Simulation summary

Crystal & Symmetry & System & Method & Remark & Result \\
\hline
elementary step *SiClCH₂CHCH₂ → *SiCH₂CHCH₂ + *Cl on the Ni/Si-terminated (010) facet of NiSi in the cell setting with b < a < c & - & - & rev-vdW-DF2 & not checked against measurements & energy of reaction with all species adsorbed separately 0.08 eV \\
m-zirconium dioxide & - & Nb substituting for Zr neighboring Hf substituting for Zr, charge -1, spin 1, about C1 symmetry, nucleus: Nb with 7 O at 2.11 to 2.28 Å, part of the defect and with the most spin & PBEsol on HSE06 geometries & transition-metal guests' couplings missed their lab check; the orbital term is left out, and may be large & dipolar ⁹³Nb hyperfine coupling T (A∥ = A$_{iso}$ + 2T) 23.9 MHz \\
β-Si$_{3}$N$_{4}$(0001) with NH$_{2}$ at 6.0 × 10¹⁴ cm⁻² and NH at 6.0 × 10¹⁴ cm⁻² & - & reaction N-H* + Mg(EtCp)2 → N-Mg(EtCp)* + EtCpH (first ligand exchange), simulation cell of area 1.50 nm² & r2SCAN+rVV10 & - & TS bond length of the new H-C bond 1.26 Å; TS bond length of the new Mg-N bond 2.04 Å; TS bond length of the scissile N-H bond 1.59 Å; Mg-C distance at the transition state (a bond that the reaction breaks, shortest of 5) 2.46 Å; Mg-C distance at the transition state (a bond that the reaction breaks, longest of 5) 2.83 Å; lower bound for the imaginary frequency ν‡ at the saddle point 563 1/cm \\
fourth intermediate in the aqueous cleavage of the Si-N bond of SiF2-NH in the ring SiF2NH(SiH2NH)3 (a cluster model of silicon nitride) by water (helped by H3PO4) & - & 3 further explicit waters, etchant at 1 mol/L, associative path; at this point: adduct & B3LYP-D4/C-PCM & - & Si–N_LG distance (LG: leaving group) 1.916 Å \\
monoclinic HfO2 & P21/c & In on Hf's site next to interstitial Cu, charge +1, spin 1/2, about C1 symmetry, nucleus: Cu with 4 O at 1.90 to 1.93 Å, 1 In at 2.51 Å and 1 Hf at 2.58 Å, part of the defect and with the most spin & hybrid DFT (HSE06) & transition-metal guests' couplings missed their lab check; much of the isotropic part may be the PAW potential's error; the orbital term is left out, and may be large & smallest-magnitude principal value of the ⁶³Cu hyperfine tensor -100 MHz; ⁶³Cu principal hyperfine coupling constant (intermediate in magnitude) -111 MHz; largest-magnitude principal ⁶³Cu HFCC -889 MHz; ⁶³Cu Fermi contact term due to core polarisation -196 MHz \\
a-In$_{2}$O$_{3}$ & - & reaction In-O + H2S → In-SH + H-O of one molecule with one In-O bond, single representative site, r(In–O) = 2.1 Å, 5 O on the attacked In, 4 In on the leaving O, angles to the bond 99°/106°/126° & transition-state theory on r2SCAN+rVV10 & not checked against measurements; a learned potential made the glass; other bonds change too; may be several orders of magnitude too high; the search is unsure in glasses with a metal; includes a lasting rearrangement of the glass; no tunnelling or back reaction & log10 of the number of reactions per bond per second at 25 °C when equilibrated with the gas at 1 bar -62.1 \\
aluminum nitride (AlN) & - & Si substituting for Al neighboring Be substituting for Al, charge 0, atom: Be with 4 N at 1.79 to 2.01 Å, part of the defect & r2SCAN ΔSCF & such values missed their lab check, which had only other elements & Be 1s binding energy minus that of beryllium substituting for aluminum in charge state -1 0.68 eV \\
bare Pt(111) & - & surface Pt atom (bonded to 9 Pt, and to Ti of the adsorbate; 0.1 Å above the adsorbate-free surface's top heavy atom) beside the adsorbed product of the step TiCl4 → TiCl3* + Cl*, coverage 0.94 per nm² & r2SCAN+rVV10 & the program warned about the relaxation's electronic state; the product may have lower forms & smallest bond length d(Pt–Pt) 2.71 Å; max. Pt-Pt bond distance 2.85 Å; interatomic distance of the Pt-Ti bond (substrate to adsorbate) 2.37 Å \\
clean Cu(100) surface & - & N atom (in C6H16NSi; bonded to 2 C and Si) of reacted SiH3(NiPr2) (split into C6H16NSi (on Cu) and H (on Cu)), θ = 0.99 nm⁻² & PBEsol ΔSCF on r2SCAN+rVV10 geometries & its lab check passed, but had no case like this; other products may be lower & N 1s BE (vs. E$_{F}$, one-point calibration to experiment) 398.06 eV \\
Si vacancy (V_Si) near the Al$_{2}$O$_{3}$/4H-SiC(0001) interface & - & 5.9 Å inside 4H-SiC from interface 1, where its Si face (0001) meets Al$_{2}$O$_{3}$, site bonded to 4 C & hybrid DFT (HSE06) & one site in one model; one charge is only metastable; this method missed its lab check & E(-3/-4) − E$_{V}$ in terms of the 4H-SiC valence band edge 3.16 eV; (-3/-4) level below E$_{C}$ of 4H-SiC -0.03 eV; (-3/-4) charge transition level above the VBM of amorphous Al$_{2}$O$_{3}$ 4.66 eV; energy from the -3/-4 transition level up to the amorphous Al$_{2}$O$_{3}$ CBM 0.78 eV \\
O* on Sc-terminated ScSi(010) & - & axes c < a < b, the most weakly bound atom of an adsorbed layer of 10.3 O atoms/nm² (6 per cell), with the others left on the surface, most stable site & rev-vdW-DF2 & metastable, as a structure with a displaced host atom lies lower & lowest of the three vibrational frequencies of O (host atoms fixed) 187 1/cm; O vibrational frequency (second highest of three modes, frozen lattice) 494 1/cm; O vib. freq. (fixed host, max. of 3 modes) 521 1/cm \\
α-cristobalite SiO$_{2}$ cut along the (101) plane and hydroxylated to 4.9 Q³ Si–OH groups per nm² & - & etch step (*O)3SiF + HF(g) + H2O(g) → (*O)2SiF2 + *OH + H2O(g) (HF breaking the Si-O back bond, with H2O as the proton's relay; biaxially strained by -4%), in-plane cell area of 1.50 nm² & RPBE//r2SCAN+rVV10 & r2SCAN+rVV10 missed its lab check on barriers; a better way to the gas may need less & ΔE$_{overall}$ (maximum of later-state minus earlier-state energy, incl. desorption) 1.82 eV \\
germanium (Ge) & - & F interstitial neighboring Sn at a substitutional site, at the measured lattice, charge +1, C1 but nearly Cs symmetry, local vibrational mode: the highest of 2, an asymmetric Ge-F-Sn stretch & DFT (PBEsol) & - & ω$_{harm}$ (64-site cell, 1 k-point) 476 1/cm \\
otherwise H-covered diamond(111) & - & reaction PH2* → PH* + H* (decomposition of an adsorbed fragment; the group's H moves to a surface C atom that is two bonds from its site) at two neighbouring top atoms (C-PH2 and bare C), 0.88 nm² cell & r2SCAN+rVV10 & its k-points omit Γ, so the gap may be too wide & E$_{HOMO}$ − E$_{vac}$ of the slab before the reaction step -4.35 eV; vacuum-referenced LUMO level of the slab prior to the reaction -2.14 eV \\
bare β-Ga2O3(010) & - & surface Ga atom (bonded to 4 O; 0.7 Å below the adsorbate-free surface's top heavy atom) beside reacted H2S (split into SH (on Ga) and H (on O)), coverage 0.73 per nm² & r2SCAN on r2SCAN+rVV10 geometries & the surface is metastable, as it has a lower form; other products may be lower & Bader effective charge of gallium in the ground state 1.87 e; Bader charge of Ga with the core hole (hole charge included) 2.23 e \\
O_ad on Cp/Ir(111) with a Cp surface density of 1.2 nm⁻² & - & A = 1.61 nm² & rev-vdW-DF2 & this method missed its lab check on clean surfaces; the clean surface's cell may differ in width & ΔΔE_ads vs. clean surface (positive = weaker binding) 0.03 eV \\
4H-SiC & P63mc & Mg on Si's site next to interstitial C, in its lowest form at each charge & DD-r2SCAN & not checked against measurements & relaxation volume of the defect with charge 0 17.4 Å3; rate of change of formation energy with (001) in-plane biaxial tensile strain at charge 0 -463 meV/%; rate of change of the formation energy with uniaxial-stress tensile strain along [100], q = 0, lowest value over orientations -291 meV/%; dE_f/dε for uniaxial stress ∥ [100] (ε > 0 in tension, q = 0, max. over orientations) -120 meV/% \\
a-InGaZnO$_{4}$ (cooling rate 3 K/ps) & - & Ga atom (neighbours O at 1.82, 1.95 and 1.98 Å; H at 1.56 Å; nearest metal Zn at 3.08 Å; 1.56 Å from the defect) at an O vacancy holding one H (charge -1; as H on metal; the missing O was bonded to 3 Ga; nearest metals Ga at 1.7 Å, Ga at 2.0 Å, Ga at 2.2 Å, Ga at 3.0 Å and Zn at 3.3 Å) & r2SCAN ΔSCF & not checked against measurements; a learned potential made the glass; metals trap two of the electrons, and in HSE06 such forms are almost never as stable as charge +1; without the cell's charged background, about 0.2 eV higher per unit of positive charge & ΔBE(Ga 2p) relative to the Ga mean in the defect-free film -0.36 eV \\
cobalt (Co) & P6$_{3}$/mmc & cleavage fracture on a (0001) plane decorated with Ta_Co substitutional defects, Ta coverage 4.78 atoms nm⁻² or 1 per 4 primitive 1×1 cells, no net cell charge, cleavage through a 1.98 Å interlayer gap & RPBE on rescaled PBEsol geometries & the same calculation in PBEsol missed its lab check & change in relaxed ideal work of fracture per Ta atom (energy at the new surface minus that in the bulk, negative if embrittling) 0.08 eV; relative change in relaxed W$_{sep}$ vs. the pure crystal 1.6 % \\
amorphous In-Ga-Zn-O (In:Ga:Zn = 3:1:1) & - & O atom (bonded to 3 In; to 3 In and 1 Ga without the defect; 2.88 Å from the defect) at an O vacancy holding two H (charge +2; as one H on metal and a hydroxyl; the missing O was bonded to 4 In; nearest metals In at 2.1 Å, In at 2.5 Å, In at 2.6 Å, In at 3.1 Å and In at 3.7 Å) & DFT (r2SCAN) & such values missed their lab check; a learned potential made the glass & nuclear quadrupole coupling constant C_Q of ¹⁷O 4.90 MHz; electric-field-gradient (EFG) asymmetry η 0.36 \\
BiSbTe$_{3}$ & P2/m & Sr substituting for Bi, atomically ordered alloy & r2SCAN+rVV10 with HSE06 band edges & this method missed its lab check & highest stable defect charge state 0.00 e; lowest charge state that is stable -1 e \\
amorphous gallium-zinc oxide (1:5 Ga:Zn) & - & Zn atom (bonded to 4 O; 3.56 Å from the defect) at an O vacancy holding one H (charge -1; as H on metal; the missing O was bonded to 1 Ga and 3 Zn; nearest metals Ga at 1.6 Å, Zn at 1.7 Å, Zn at 2.1 Å, Zn at 2.2 Å and Zn at 3.0 Å) & DFT (r2SCAN) & not checked against measurements; a learned potential made the glass; it may ionize in a larger cell; metals trap two of the electrons, and in HSE06 such forms are almost never as stable as charge +1; without the cell's charged background, about 0.2 eV higher per unit of positive charge; with the core hole its sign may differ & initial-state ΔBE(Zn 1s) vs. the Zn mean in the defect-free film -0.06 eV; defect-induced initial-state shift in the Zn 1s binding energy of the same atom -0.18 eV \\
Sn$_{5}$Cu$_{6}$ & C2/c & η′-phase structure, axes b < c < a, β = 98°, in shear on (110) along [1-10], other stresses relaxed & DFT (r2SCAN) & - & shear component of the Cauchy stress at an imposed shear strain of 19.2% 5.46 GPa; shear component of the Cauchy stress at an imposed shear strain of 21% 5.16 GPa \\
H diffusion along the Σ11 [1$\bar{1}$0] symmetric tilt boundary with a (113) boundary plane in fcc Ag & - & - & RPBE & the same calculation in r2SCAN missed its lab check & substitutional H energy relative to the most stable H site there 0.45 eV; ΔE(H_i) relative to the most stable H state there 0.00 eV \\